Simulation summary

At the DFT (PBE) level, a 2D sheet of HfSnTe4 shows a nearest-neighbor distance averaged over all atoms of 2.912 Å, a distance between the outermost atomic planes of 3.551 Å, a unit-cell edge length a of 3.985 Å, a b-axis length of 7.255 Å and an average Te-site bond length (3 nearest neighbors) of 2.952 Å.

According to DFT (PBEsol), Pt2GaBi (space group Pmmn) (under biaxial strain of -3% in the (001) plane, other dimensions fixed) has a nearest-neighbor distance averaged over all atoms of 2.567 Å, a minimum distance from Pt to its nearest neighbors of 2.497 Å and a longest Pt bond length in the first coordination shell of 2.877 Å.

At the DFT (PBEsol) level, HfNbSi2C4 (space group P3m1) (+1.5% uniaxial deformation along [0001], cell otherwise fixed) shows a nearest-neighbor distance averaged over all atoms of 1.965 Å, a minimum distance from Hf to its nearest neighbors of 2.079 Å and a longest Hf bond length in the first coordination shell of 2.299 Å.

According to DFT (PBEsol), ZrNbN2 (space group P4/mmm) (under biaxial strain of +1% in the (001) plane, other dimensions fixed) has a nearest-neighbor distance averaged over all atoms of 2.232 Å, a minimum distance from Zr to its nearest neighbors of 2.232 Å and a longest Zr bond length in the first coordination shell of 2.254 Å.

At the DFT (PBEsol) level, CsRbGeI6 (space group F-43m) (on the lattice of CsRbSnI6) shows a nearest-neighbor distance averaged over all atoms of 3.052 Å and an average Ge-site bond length (6 nearest neighbors) of 2.761 Å.

At the r2SCAN meta-GGA level, PbTiN2 (space group P4/nmm) (under biaxial strain of -3.6% in the (100) plane, other dimensions fixed) shows a nearest-neighbor distance averaged over all atoms of 2.005 Å, a minimum distance from Pb to its nearest neighbors of 2.316 Å and a longest Pb bond length in the first coordination shell of 2.316 Å.

According to DFT (PBE), ScFe3Mn3Sn6 (space group P6mm) (under biaxial strain of +1.5% in the (0001) plane, other dimensions fixed) has a nearest-neighbor distance averaged over all atoms of 2.761 Å, a minimum distance from Sn to its nearest neighbors of 2.717 Å and a longest Sn bond length in the first coordination shell of 3.044 Å.

According to DFT (PBE), NaLiTa2O6 (space group R3) (+1.5% uniaxial deformation along [0001], cell otherwise fixed) has a nearest-neighbor distance averaged over all atoms of 1.998 Å, a minimum distance from Na to its nearest neighbors of 2.340 Å and a longest Na bond length in the first coordination shell of 2.573 Å.

According to rev-vdW-DF2, SnZnSe2 (space group P4mm) (on the lattice of SnZnS2) has a nearest-neighbor distance averaged over all atoms of 2.565 Å and an average Se-site bond length (2 nearest neighbors) of 2.457 Å.

At the DFT (PBEsol) level, BaSrTi2O6 (BST50) (space group P4/mmm) (in the BaSrHf2O6 lattice) shows a nearest-neighbor distance averaged over all atoms of 2.226 Å and an average Ti-site bond length (6 nearest neighbors) of 2.071 Å.

According to DFT (PBEsol), a 2D sheet of AlN (aluminum nitride) (uniaxial strain ε_xx = -1.6%, x ∥ shortest lattice vector) has a nearest-neighbor distance averaged over all atoms of 1.790 Å, a distance between the outermost atomic planes of 0.000 Å, a minimum distance from N to its nearest neighbors of 1.790 Å, a longest N bond length in the first coordination shell of 1.795 Å and an in-plane strain perpendicular to the loading direction of 0.749 %.

At the r2SCAN+rVV10 level, ScGeBi3Se7 (space group P3m1) (under +1.8% shear between [0001] and [11-20]) shows a nearest-neighbor distance averaged over all atoms of 2.796 Å, a minimum distance from Ge to its nearest neighbors of 2.800 Å and a longest Ge bond length in the first coordination shell of 2.844 Å.

At the DFT (PBE) level, alpha-silicon nitride (-2.4% uniaxial deformation along [11-20], cell otherwise fixed) shows a nearest-neighbor distance averaged over all atoms of 1.727 Å, a minimum distance from Si to its nearest neighbors of 1.719 Å and a longest Si bond length in the first coordination shell of 1.753 Å.

According to DFT (PBEsol), MgTiO3 (magnesium titanate) (space group C2/c) (in the MgGeO3 lattice) has a nearest-neighbor distance averaged over all atoms of 1.838 Å and an average Ti-site bond length (4 nearest neighbors) of 1.814 Å.

According to r2SCAN meta-GGA, Pb3ZnTe4 (space group Cmmm) (in the Cd3ZnTe4 lattice) has a nearest-neighbor distance averaged over all atoms of 2.927 Å and an average Pb-site bond length (6 nearest neighbors) of 3.083 Å.

At the DFT (PBEsol) level, Al4GaN5 (space group R3m) (under biaxial strain of +1.6% in the (0001) plane, other dimensions fixed) shows a nearest-neighbor distance averaged over all atoms of 1.911 Å, a minimum distance from Ga to its nearest neighbors of 1.947 Å and a longest Ga bond length in the first coordination shell of 1.967 Å.

At the DFT (PBEsol) level, Li8ZrO6 (space group R-3) (under +5.4% shear between [11-20] and [1-100]) shows a nearest-neighbor distance averaged over all atoms of 1.924 Å, a minimum distance from Li to its nearest neighbors of 1.851 Å and a longest Li bond length in the first coordination shell of 2.656 Å.

According to r2SCAN meta-GGA, La3Ru8B6 (space group Fmmm) (+5.4% shear strain between [100] and [001]) has a nearest-neighbor distance averaged over all atoms of 2.294 Å, a minimum distance from La to its nearest neighbors of 3.030 Å and a longest La bond length in the first coordination shell of 3.718 Å.

According to DFT (PBE), ZrTi2N3 (space group Immm) (under biaxial strain of +1% in the (010) plane, other dimensions fixed) has a nearest-neighbor distance averaged over all atoms of 2.152 Å, a minimum distance from Zr to its nearest neighbors of 2.195 Å and a longest Zr bond length in the first coordination shell of 2.260 Å.

At the DFT (PBEsol) level, Pb2AlNbO6 (space group P4/mmm) (in the Pb2SbNbO6 lattice) shows a nearest-neighbor distance averaged over all atoms of 2.183 Å and an average Al-site bond length (6 nearest neighbors) of 2.068 Å.

According to DFT (PBE), Cu2SSe (space group P3m1) (+1.5% uniaxial strain along [0001], other dimensions held) has a nearest-neighbor distance averaged over all atoms of 2.317 Å, a minimum distance from S to its nearest neighbors of 2.250 Å and a longest S bond length in the first coordination shell of 2.422 Å.

According to DFT-LDA, CdTe (space group P63/mmc) (on the lattice of HgTe) has a nearest-neighbor distance averaged over all atoms of 2.792 Å and an average Cd-site bond length (3 nearest neighbors) of 2.792 Å.

According to DFT (PBEsol), a 2D sheet of NbSSe (in the MoSSe lattice) has a nearest-neighbor distance averaged over all atoms of 2.469 Å, a distance between the outermost atomic planes of 3.338 Å and an average Nb-site bond length (6 nearest neighbors) of 2.492 Å.

At the DFT (PBEsol) level, Pb3Si3WO12 (space group R3) (in the Pb3Ge3WO12 lattice) shows a nearest-neighbor distance averaged over all atoms of 1.785 Å and an average Si-site bond length (4 nearest neighbors) of 1.646 Å.